Computed values

compound & space group & method & mean atoms-in-molecules (AIM) basin volume for Sc [Å3] & mean atoms-in-molecules (AIM) basin volume for P [Å3] \\
\hline
Sc3P & Cmcm & DFT-r2SCAN & 17.8 & 28.9 \\